According to r²SCAN+U, triclinic VBaNaO4 (space group P1, No. 1) has a heat of formation of -2.76 eV atom⁻¹. According to DFT-r2SCAN, CaZnSi (space group P63/mmc) (no spin) has a heat of formation of -0.53 eV atom⁻¹. At the DFT-r2SCAN level, cubic AlInSc2 (space group Fm-3m, No. 225) shows a heat of formation of -0.46 eV atom⁻¹. At the r²SCAN+rVV10 level, monoclinic TaRbOF4 (space group C2, No. 5) shows a heat of formation of -3.42 eV atom⁻¹. According to DFT-r2SCAN, Pd3Pb2S2 (space group Imma) has a heat of formation of -0.46 eV atom⁻¹. At the DFT-PBE level, Ge5B2O9Te4 (space group P1) shows a heat of formation of -1.28 eV atom⁻¹. At the DFT-r2SCAN level, tetragonal OsHf2B2 (space group P4/mbm, No. 127) shows a heat of formation of -0.89 eV atom⁻¹. According to DFT-PBE, Zr7Ge2As2Te6 (space group R-3m) has a heat of formation of -0.93 eV atom⁻¹. At the HSEsol level, AuBS2 (space group Ibam) shows a heat of formation of -0.31 eV atom⁻¹. At the DFT-r2SCAN level, Li5NiO4 (space group C2/m) shows a heat of formation of -1.74 eV atom⁻¹. At the DFT-PBE level, orthorhombic Rh3La4As2Te2 (space group Imm2, No. 44) shows a heat of formation of -1.26 eV atom⁻¹. At the DFT-PBE level, hexagonal Ni3LaB2 (space group P6/mmm, No. 191) shows a heat of formation of -0.31 eV atom⁻¹. According to r²SCAN+rVV10, rhombohedral GdTlS2 (space group R-3m, No. 166) has a heat of formation of -1.69 eV atom⁻¹. Measurements on LaSb (NaCl type, Fm-3m) find a formation enthalpy of -70.8 kcal/mol. According to DFT-r2SCAN, hexagonal LaSb (space group P6_3/mmc, No. 194) (NM calculation) has a heat of formation of -1.50 eV atom⁻¹. According to DFT-r2SCAN, monoclinic AuCu2CsF8 (space group C2/m, No. 12) has a heat of formation of -1.84 eV atom⁻¹. According to HSEsol, rhombohedral ZnK4P2 (space group R-3m, No. 166) has a heat of formation of -0.43 eV atom⁻¹.